Calculated properties

r2SCAN gives monoclinic EuGd₂BeO₅ (P2₁/c) a shear modulus G of 79.6 GPa, an elastic modulus (E) of 203 GPa, a Poisson ratio of 0.28, a calculated density of 8.51 g cm⁻³, a bulk modulus −V(∂P/∂V) of 148 GPa and an A^U of 0.21.

r2SCAN gives Mg12PdIn3 (P4/mmm) a ΔE_f of -0.16 eV per atom.

r2SCAN + spin-orbit coupling gives orthorhombic NaMnBrCl₂ (Cmcm) a magnetocrystalline anisotropy constant of 0.068 MJ/m³ and a MCA energy of 0.049 meV per magnetic atom.

r2SCAN+rVV10 shifted to the HSE06 gap gives cubic LaPdSb (F-43m) an α at 589 nm (direct transitions only) of 48 per μm and an ideal solar conversion efficiency of a 0.5 micron thick PV cell without phonon-assisted absorption of 10.1 %.

r2SCAN gives hexagonal Ti₄C₃As (P6₃/mmc) a ⟨V_Bader⟩(Ti) of 8.4 Å^3, a ⟨V_Bader⟩(C) of 13.1 Å^3 and a ⟨V_Bader⟩(As) of 20.6 Å^3.

r2SCAN predicts that monoclinic Y₂Au₃Si₂ (C2/m) has an elastic constant C44 of 43.5 GPa, an elastic constant C55 of 43.2 GPa, an elastic constant C66 of 59.6 GPa, an elastic constant C15 of 2.5 GPa, an elastic constant C25 of -1.3 GPa and an elastic constant C35 of -0.6 GPa.

r2SCAN predicts that Ti3Ni7P4 (C2/m) has an abs. cross section per particle volume (small sphere in water, 400–700 nm) of 13 μm²/μm³ and an abs. cross section per particle volume (small sphere in water, 700–1350 nm) of 4.4 μm²/μm³.

r2SCAN gives orthorhombic TbCd₃ (Cmcm) a plasma energy ħω_p of 4.55 eV, a Fermi-surface rms average of v_F of 6.40 ×10⁵ m/s, a ρ·λ of 16.2 ×10⁻¹⁶ Ω m², a smallest intraband plasma frequency of 3.88 eV, a maximum plasma energy ħω_p of 5.25 eV and a ρ × λ (best axis) of 11.9 ×10⁻¹⁶ Ω m².

r2SCAN predicts that monoclinic HfZrTiPd₄As₄ (Pm) has an absolute value of eQV_zz/h at the zirconium nucleus of 13.4 MHz, a highest NQR transition frequency for Zr of 4.01 MHz, an electric field gradient (EFG) V_zz at titanium nuclei of -1.20 ×10²¹ V/m², a quadrupole asymmetry parameter for titanium of 0.46, an absolute value of eQV_zz/h at the titanium nucleus of 7.15 MHz and a highest NQR transition frequency for Ti of 1.50 MHz.

r2SCAN predicts that orthorhombic La₂Pd₄Ga₃ (Cmce) has an imaginary part of the interband dielectric function at 3 eV of 12 and an imaginary part of the interband dielectric function at 5 eV of 8.4.

r2SCAN predicts that orthorhombic Sr₄CuAg₃ (Pmm2) has an abs. cross section per particle volume (small sphere in water, 400–700 nm) of 42 μm²/μm³ and an abs. cross section per particle volume (small sphere in water, 700–1350 nm) of 7.5 μm²/μm³.

r2SCAN+rVV10 gives Na2NdBiTe4 (P2/m) an effective mass of electrons of 0.26 m₀.

r2SCAN gives Sr2InGeS5 (Cmc21) a bulk modulus K of 48 GPa.

r2SCAN gives hexagonal Au₆ZnAl (P-6m2) an abs. cross section per particle volume (small sphere in water, 400–700 nm) of 27 μm²/μm³ and an abs. cross section per particle volume (small sphere in water, 700–1350 nm) of 1.6 μm²/μm³.

r2SCAN predicts that tetragonal NiRhPt₂ (I4/mmm) has a nearest-neighbour Ni–Rh distance of 2.70 Å and a closest Pt–Pt contact distance of 2.70 Å.

r2SCAN+rVV10 predicts that monoclinic Sr₃Au₄Bi₂ (C2/m) has an unscreened Drude plasma energy of 3.09 eV, a lowest bare plasma energy over all polarisations of 0.62 eV, a lowest-energy plasmon of 10.78 eV, an α_s (opaque sample) of 51 %, a T_vis of a 10 nm film of 21 % and a hyperbolic bandwidth of 0.40 eV.

r2SCAN+rVV10 shifted to the HSE06 gap gives rhombohedral BaBe₂SnCl₈ (R-3) an ordinary index n_o at 589 nm (E ⊥ c) of 1.94 and a refractive index n in the crystallographic c direction at λ = 589 nm of 1.95.

r2SCAN+rVV10 gives tetragonal Ca₂EuAsCl₃ (P4/mmm) a ⟨V_Bader⟩(Ca) of 14.2 Å^3, a ⟨V_Bader⟩(Eu) of 20.0 Å^3, a ⟨V_Bader⟩(As) of 40.6 Å^3 and a ⟨V_Bader⟩(Cl) of 34.4 Å^3.

r2SCAN gives triclinic Nb₃W₂Mo₂ (P-1) a mean Bader effective charge Q_B of Nb of 0.44 e, a mean Bader effective charge Q_B of W of -0.44 e and a mean Bader effective charge Q_B of Mo of -0.22 e.

HSE06 gives monoclinic Cs₅RbF₆ (C2/m) a theoretical bandgap energy of 7.29 eV.

r2SCAN predicts that monoclinic Pd₈Pt₂Zn (C2/m) has a closest Pd–Pd contact distance of 2.70 Å, a nearest-neighbour Pd–Zn distance of 2.71 Å and a closest Pt–Pt contact distance of 2.75 Å.

r2SCAN predicts that orthorhombic Ti₃Ni₄Si₄ (Immm) has an α_s (opaque sample) of 46 %, a T_vis of a 10 nm film of 22 %, a hyperbolic bandwidth of 0.00 eV and an average interband dielectric loss factor ε″ over the 800–2500 nm band of 35.

HSE06 predicts that orthorhombic KNiBr₃ (Pnma) has a theoretical smallest direct gap of 3.47 eV.

r2SCAN predicts that hexagonal Hf₃Zr₃CoAs₂ (P-62m) has a mean Bader effective charge Q_B of Hf of 0.90 e, a mean Bader effective charge Q_B of Zr of 1.07 e, a mean Bader effective charge Q_B of Co of -2.20 e and a mean Bader effective charge Q_B of As of -1.86 e.